gaseous Si(OMe)3(OtBu), name: (tert-butoxy)trimethoxysilane | r2SCAN-D4//ωB97X-D3(BJ) (remark: not checked against measurements) | VIE 9.12 eV | adiabatic ionization energy (AIE) 8.81 eV
regular Si-Si bond near the SiO<sub>2</sub>/Si(001) interface (model 3), 1.6 Å into the Si from interface 1, total charge 0, reaction: Si-Si + H2O → Si-OH + H-Si | HISS (remark: one path at one site in one model; may include a change elsewhere in the stack; not checked against measurements) | energy of the reaction-path starting point relative to the neutral site and H<sub>2</sub>O at infinite separation 0.16 eV | energy of the transition state with respect to the neutral site plus free H<sub>2</sub>O 3.28 eV | E<sub>FS</sub> relative to neutral site + H<sub>2</sub>O(g) -0.21 eV
amorphous InGaZnO<sub>4</sub> cooled from the melt at 3 K/ps, In atom (bonded to 5 O; 2.81 Å from the defect) at interstitial H (charge -1; as H on metal; nearest metals Zn at 1.7 Å, In at 1.8 Å, In at 2.8 Å, Ga at 3.3 Å and Zn at 3.5 Å) | r2SCAN (remark: such values missed their lab check, which had only other elements; a learned potential made the glass; usually not the lowest form at this charge) | ¹¹⁵In C_Q -155 MHz | EFG asymmetry parameter η 0.38
aqueous cleavage of the Si-C bond of Si(OH)3-CH2OH (a cluster model of a low-k film, as made or after a plasma) by F⁻, explicit solvation by 3 further H2O, 1 mol dm⁻³ etchant, by an associative mechanism | ωB97M-V/C-PCM//B3LYP-D4 (remark: this method missed its lab check) | ΔG‡ at 25 °C (maximum rise in G from the reactants or any prior minimum) 127.2 kJ/mol | log10 of the reaction rate per bond in 1/s from the Eyring equation at 25 °C with 1 M etchant -9.5
stepped (0001) surface of 4H-SiC (bilayer step height), all other surface sites capped by H, reaction SiCl2(g) → SiCl2* (addition to dangling bonds; one Si atom bonds to the bare site) at a bare C atom at a step's edge, H on an adjacent C, 2.62 nm² surface cell | HSE06-D3(BJ)//r2SCAN+rVV10 (remark: not checked against measurements) | E<sub>ads</sub> of the unreacted molecule (negative = bound) -0.57 eV | product energy referenced to the separated reactants -2.00 eV
gaseous CH3CO, name: acetyl radical | ωB97X-D3(BJ) | zero-point vibrational energy 1.185 eV | lowest normal-mode frequency (harmonic) 98 cm^-1 | harmonic wavenumber of the highest-frequency mode 3164 cm^-1
free-standing ZrO<sub>2</sub> slab (parent phase: tetragonal P42/nmc, orientation: (112), cation layers: 8), HCl adsorbed on both surfaces at 3 per 37 Å² each, indexed to lattice parameters 3.6, 3.6 and 5.2 Å | r2SCAN+rVV10 (remark: the same calculation in HSE06 missed its lab check; it may have no barrier to the lower form; sensitive to the arrangement of H; only metastable; the k-mesh can miss a band edge) | E<sub>vac</sub> − E<sub>VBM</sub>(bulk) averaged over both surfaces 8.79 eV
initially bare Cu(100), after adsorbing 15.8 O per nm², 1.01 nm² cell | r2SCAN+rVV10 (remark: a rebuilt layer, which a real surface needn't reach; r2SCAN+rVV10's magnetism here may be an artefact) | N<sub>broken</sub> (back bonds, per cell) 48
polar orthorhombic (Pca21) Hf0.5Zr0.5O2 with Sb on 12.5% of the cation sites and compensating vacancies on 3.12% of the O sites, stress-free, one quasi-random Hf14Zr14Sb4O62 cell, single domain, axis 1 the long one and 3 along the polarization as counted from fluorite | PBEsol (remark: not checked against measurements; uncertain, as one strain is very soft) | piezo coefficient d31 -5.5 pm/V | piezo coefficient d32 -3.0 pm/V | piezo coefficient d15 -12.8 pm/V | piezo coefficient d24 9.2 pm/V
amorphous In-Zn mixed oxide with a molar In-to-Zn ratio of 1:1, O atom (bonded to 2 In and 2 Zn; 3.40 Å from the defect) at interstitial H (charge -1; as a hydroxyl; nearest metals Zn at 2.4 Å, Zn at 2.6 Å, Zn at 2.7 Å, Zn at 2.7 Å and Zn at 2.9 Å) | LAK on r2SCAN geometries (remark: such values missed their lab check; a learned potential made the glass; it may ionize in a larger cell; metals trap two of the electrons, and in HSE06 such forms are almost never as stable as charge +1; includes a lasting rearrangement of the glass; the sign means little, as η is near 1) | C_Q (e²qQ/h) of ¹⁷O 2.38 MHz
4-atom tin nucleus on clean TiN(111) (Ti-terminated), unreacted with the surface | PBEsol (remark: the same calculation in r2SCAN+rVV10 missed its lab check; includes a change of the slab's own moment; the slab's magnetism may be an artefact) | energy of the heaped or upright form less the flat-lying form 0.88 eV
Al<sub>0.67</sub>Sc<sub>0.33</sub>N (wurtzite), Gd content 12.5% of cation sites, fully relaxed, single Al<sub>26</sub>Sc<sub>16</sub>Gd<sub>6</sub>N<sub>48</sub> SQS, single domain | LDA (remark: the same calculation in r2SCAN+rVV10 missed its lab check) | piezo coefficient d33 39.1 pm/V | piezo coefficient d31 -14.7 pm/V | piezo coefficient d15 -3.0 pm/V | d33,f (clamped film, along c) 16.60 pm/V